Task: estimate the r²SCAN result for the (1 0 $\bar{1}$) surface plane of AgCuAl$_2$S$_4$ in Pc, monoclinic.
Answer: surface formation energy 0.57 J m-2

Task: estimate the r²SCAN result for the (0 0 1) surface plane of gallium oxide (Ga$_2$O$_3$) in Immm, orthorhombic.
Answer: surface formation energy 0.87 J m-2

Q: What does r²SCAN give for the (1 0 1) surface plane of Ba$_2$Nb$_5$O$_9$ in P4/mmm, tetragonal?
A: The surface formation energy is 1.48 J m-2.

Task: estimate the r²SCAN result for the (2 0 1) surface plane of MnIrSi in Pnma, orthorhombic.
Answer: surface formation energy 1.99 J m-2

Task: estimate the r2SCAN+U result for the (01$\bar{1}$5) surface plane of MgTi$_4$V$_7$O$_{16}$ in R$\bar{3}$m, rhombohedral.
Answer: surface formation energy 1.76 J m-2

Task: estimate the r2SCAN+rVV10 result for the (0 0 1) surface plane of KSb in P2$_1$/c, monoclinic.
Answer: surface formation energy 0.27 J m-2

Q: What does r2SCAN+rVV10 give for the (100) surface of Zr3P6O17F8 in P21/m?
A: The surface formation energy is 0.14 J m-2.

Task: estimate the r²SCAN result for the (11-21) surface of Re2TcO6 in P-31m.
Answer: surface formation energy 1.73 J m-2

Task: estimate the r²SCAN result for the (01$\bar{1}$2) surface plane of ScRhW$_3$O$_{12}$ in R$\bar{3}$, rhombohedral.
Answer: surface formation energy 0.47 J m-2

Task: estimate the r²SCAN result for the (021) surface of P3N5 in Pnnm.
Answer: surface formation energy 0.96 J m-2

Task: estimate the r²SCAN result for the (11-20) surface of Mn4CuZnGa2 in R-3m.
Answer: surface formation energy 1.41 J m-2

Task: estimate the r2SCAN+rVV10 result for the (10$\bar{1}$3) surface plane of MoP$_2$S$_2$ in P6$_3$/mmc, hexagonal (remark: may be polar).
Answer: surface formation energy 1.31 J m-2

Task: estimate the r²SCAN result for the (001) surface of BaYCu2O5 in P4/mmm.
Answer: surface formation energy 0.85 J m-2

Task: estimate the r²SCAN result for the (110) surface of LaCuO3 in Pm-3m.
Answer: surface formation energy 1.19 J m-2

Q: What does r²SCAN give for the (1 0 0) surface plane of BaC$_3$P$_3$O$_9$NH$_{10}$ in P$\bar{1}$, triclinic?
A: The surface formation energy is 0.28 J m-2.

Q: What does r2SCAN+rVV10 give for the (100) surface of Ca2SnS4 in P21/m?
A: The surface formation energy is 0.01 J m-2.

Task: estimate the r2SCAN+rVV10 result for the (0001) surface plane of NiCoMnMo$_4$B$_7$N$_7$SeS$_7$Cl$_6$ in P$\bar{3}$, trigonal.
Answer: surface formation energy 0.11 J m-2

Q: What does r2SCAN+rVV10 give for the (0 0 1) surface plane of Zn$_{11}$Sn$_3$Ge$_4$Sb$_2$Te$_{10}$ in I$\bar{4}$m2, tetragonal?
A: The surface formation energy is 0.56 J m-2.

Q: What does r²SCAN give for the (1 0 0) surface plane of CaAg$_2$F$_8$ in P4/mcc, tetragonal (remark: may be polar)?
A: The surface formation energy is 0.55 J m-2.

Task: estimate the r²SCAN result for the (1 3 2) surface plane of CaSc$_3$O$_5$ in Cmcm, orthorhombic.
Answer: surface formation energy 1.23 J m-2

Q: What does r2SCAN+U give for the (0001) surface of Ba8Mn3Os4WO24 in R-3m (another cut) (remark: may be polar)?
A: The surface formation energy is 1.29 J m-2.

Task: estimate the r²SCAN result for the (1 1 0) surface plane of K$_{12}$Ga$_5$Ge$_7$H$_{41}$ in Pm, monoclinic.
Answer: surface formation energy 0.18 J m-2

Q: What does r²SCAN give for the (11$\bar{2}$0) surface plane of strontium fluoride (SrF$_2$) in P$\bar{6}$2m, hexagonal?
A: The surface formation energy is 0.68 J m-2.
In the lab, SrF2 (fluorite, Fm-3m) shows a surface energy of 0.356 J/m² (controlled cleavage).

Q: What does r²SCAN give for the (1 0 1) surface plane of Cs$_4$(OCN)Cl$_3$ in I4mm, tetragonal?
A: The surface formation energy is 0.14 J m-2.

Q: What does r²SCAN give for the (0 0 1) surface plane of K$_3$Sr$_5$Nb$_4$V$_4$O$_{24}$ in C2, monoclinic (remark: may be polar)?
A: The surface formation energy is 1.04 J m-2.

Task: estimate the r²SCAN result for the (1 0 4) surface plane of Y$_2$Fe$_3$CoGe$_4$ in P$\bar{4}$m2, tetragonal.
Answer: surface formation energy 1.33 J m-2

Q: What does r²SCAN give for the (1 1 0) surface plane of vanadyl arsenate (VAsO$_5$) in P1, triclinic?
A: The surface formation energy is 0.27 J m-2.

Q: What does r²SCAN give for the (01$\bar{1}$2) surface plane of ScMo$_2$Re$_2$C$_4$ in P$\bar{3}$m1, trigonal?
A: The surface formation energy is 2.58 J m-2.

Q: What does r²SCAN give for the (1 0 0) surface plane of Cs$_2$Au$_3$ in Immm, orthorhombic?
A: The surface formation energy is 0.20 J m-2.

Q: What does r2SCAN+rVV10 give for the (3 2 1) surface plane of Cs$_3$SbTe$_4$ in I$\bar{4}$3m, cubic (remark: may be polar)?
A: The surface formation energy is 0.30 J m-2.

Task: estimate the r²SCAN result for the (1 0 1) surface plane of sodium stannate (Na$_2$SnO$_3$) in C2/c, monoclinic.
Answer: surface formation energy 0.81 J m-2

Q: What does r²SCAN give for the (0 3 1) surface plane of Ta$_2$CoB$_2$ in Immm, orthorhombic?
A: The surface formation energy is 3.49 J m-2.